{"compound": "KNaPdSe₂ (potassium sodium palladium selenide)", "space_group": "Cmc2₁, #36", "system": "silver atom occupying a palladium lattice site (Ag_Pd), 1-in-6 replacement", "method": "LDA", "net spin moment of the cell [μB]": 0.943, "largest spin moment on one atom [μB]": 0.159}
{"compound": "Sc₃InAl₂N₆ (scandium indium aluminum nitride)", "space_group": "Pm, #6", "system": "zirconium atom occupying a scandium lattice site (Zr_Sc) (site 2 of 3), 1-in-6 replacement", "method": "r2SCAN", "lattice constant a [Å]": 5.389, "lattice constant b [Å]": 3.106, "lattice constant c [Å]": 7.640, "mean distance from the doped site to its 6 nearest neighbours [Å]": 2.242, "change in volume per atom [%]": 0.795}
{"compound": "Ag₂GaSnSe₄ (silver gallium tin selenide)", "space_group": "I4̄, #82", "method": "PBEsol", "density of states within about 0.4 eV of the Fermi level [states/eV per atom]": 0.303}
{"compound": "Au₂Ag₇InSn₂ intermetallic", "space_group": "Amm2, #38", "system": "neutral silver on the gold site (Ag_Au), calculated in a cell of 36 atoms", "method": "vdW-DF", "density of states within about 0.4 eV of the Fermi level [states/eV per atom]": 0.295}
{"compound": "Ba2Nb5O9", "space_group": "P4/mmm", "system": "La substituting for Ba, 1 in 4", "method": "r2SCAN+SOC", "density of states within about 0.4 eV of the Fermi level [states/eV per atom]": 0.235}
{"compound": "C2 Ga1 Sb1 Sc4", "space_group": "P6̄m2, #187", "system": "(112̄0)-oriented surface, thickness t = 5.0 Å", "method": "PBEsol", "density of states within about 0.2 eV of the Fermi level [states/eV per atom]": 0.418}
{"compound": "Pb8Se3Te5", "space_group": "P-4m2", "system": "neutral Te interstitial, 32-atom cell, from the pure elements", "method": "r2SCAN", "formation energy [eV]": 1.7}
{"compound": "NbV₂C (niobium vanadium carbide)", "space_group": "Cmcm, #63", "method": "TPSS", "density of states within about 0.4 eV of the Fermi level [states/eV per atom]": 0.522}
{"compound": "Fe5Ir", "space_group": "Cmmm", "method": "PBEsol", "density of states within about 0.2 eV of the Fermi level [states/eV per atom]": 0.924, "spin polarisation near the Fermi level [%]": 22.27, "largest spin moment on one atom [μB]": 2.535}
{"compound": "Rb2CdZn2S4", "space_group": "C2/m", "system": "(010) surface, 5.8 Å film", "method": "HSE06", "calculated smallest direct gap [eV]": 1.399}
{"compound": "MgSc₄Al₅ intermetallic", "space_group": "P4/mmm, #123", "method": "PBEsol", "bulk modulus [GPa]": 74}
{"compound": "Ag₇Al intermetallic", "space_group": "Fm3̄m, #225", "system": "thallium atom occupying an aluminum lattice site (Tl_Al), 1-in-4 replacement", "method": "r2SCAN", "lattice constant a [Å]": 8.210, "mean distance from the doped site to its 12 nearest neighbours [Å]": 2.987, "change in volume per atom [%]": 1.726}